Mn$_{7}$As$_{3}$ [C2, no. 5]; r2SCAN+rVV10; heat of formation: -0.17 eV atom⁻¹
Co$_{2}$MnSiO$_{6}$ [Pna2$_{1}$, no. 33]; r2SCAN+U; mean atomic volume: 9.9 Å³ per atom
CaY2Ag2O5 [P3m1]; r2SCAN; total magnetic moment per atom: 0.00 μB/atom
Mg$_{3}$Rh$_{2}$H$_{12}$ [Pn$\bar{3}$, no. 201]; r2SCAN; mean atomic volume: 8.3 Å³ per atom
Nb$_{3}$Cr$_{3}$C(311) surface [Fd$\bar{3}$m, no. 227], nonmagnetic calculation; r2SCAN; surface energy σ: 3.21 J/m2
W$_{3}$Al(210) surface [Pm$\bar{3}$n, no. 223]; r2SCAN; work function φ: 4.60 eV
CHF$_{3}$ [R3m, no. 160]; optB86b-vdW; mean atomic volume: 13.0 Å³ per atom
iron trifluoride [P6$_{3}$/m, no. 176]; r2SCAN+U; heat of formation: -2.56 eV atom⁻¹ [experimental value: FeF3 (R-3c): formation enthalpy -1039 kJ/mol]
MgFe$_{2}$Ni$_{3}$Sb$_{3}$ [P6$_{3}$mc, no. 186]; r2SCAN (remark: the magnetic order is undecided); site magnetic moment (max.): 3.22 μ_B; volume magnetization μ$_{0M}$: 0.58 T; absolute DOS spin polarization at E$_{F}$: 22 %
BeGa$_{2}$Te$_{2}$ [P$\bar{4}$m2, no. 115]; r2SCAN+rVV10; total magnetic moment per atom: 0.00 μB/atom
PdTeO$_{4}$ [P2/m, no. 10]; HSE06; computed E$_{g}$: 1.89 eV
Ni$_{4}$Bi$_{2}$S [Cmcm, no. 63]; r2SCAN+rVV10 (remark: the magnetic order is undecided); total magnetic moment per atom: 0.00 μB/atom
Cs$_{4}$SiTe$_{4}$ [P$\bar{4}$3m, no. 215]; AFQMC on cohesion (against r2SCAN); auxiliary-field quantum Monte Carlo correction to the cohesive energy: 0.06 eV atom⁻¹
Pb$_{3}$ZrO$_{5}$ [Pmma, no. 51]; r2SCAN+rVV10; total magnetic moment per atom: 0.00 μB/atom
LiTl$_{3}$Lu$_{2}$Cd$_{3}$Zn$_{3}$Mn$_{2}$S$_{13}$ [P3m1, no. 156]; r2SCAN; total magnetic moment per atom: 0.00 μB/atom
titania(111) surface [C2, no. 5]; r2SCAN; surface energy σ: 0.86 J/m2 [experimental value: TiO2 (rutile, P42/mnm): mean surface energy 2.2 J/m² (anhydrous surface)]
Ba$_{2}$Sb$_{2}$Te$_{5}$ [Pbam, no. 55]; r2SCAN; total magnetic moment per atom: 0.00 μB/atom
ScCr$_{3}$Te$_{6}$ [P$\bar{3}$1c, no. 163]; r2SCAN+rVV10; bulk modulus K: 45 GPa
MnGaSi [Imma, no. 74]; r2SCAN; crystal density: 5.61 g/cm^3; E$_{compound}$ − E$_{competing}$ phases: 158 meV/atom; atomization energy per atom: 3.65 eV atom⁻¹; total density of states (TDOS) at E$_{F}$: 0.14 per eV per atom
diboron trisulfide [C2, no. 5]; HSE06; computed direct band gap: 3.30 eV
Sr$_{2}$MnOS$_{3}$ [P1, no. 1]; r2SCAN; site magnetic moment (max.): 4.18 μ_B; energy gain of the FM state over the most stable alternative spin configuration: -141 meV per magnetic atom
KNaRuO4 [Pnna]; r2SCAN (remark: the crystal is unstable); decomposition energy per O$_{2}$ released: 1.50 eV per molecule
Rh$_{2}$BeAl [P4/mmm, no. 123]; the RPA on formation and cohesion (on r2SCAN's orbitals); ΔE$_{f}$^RPA: -0.89 eV atom⁻¹; E$_{coh}$ (RPA): 5.32 eV atom⁻¹
ZnO [I-43m]; r2SCAN; total magnetic moment per atom: 0.00 μB/atom [experimental value: ZnO (P63mc): saturation moment per atom 0.0045 μB (298 K, defect-induced magnetism, 480 nm thick film, maximum versus thickness; bulk is diamagnetic, SQUID magnetometry)]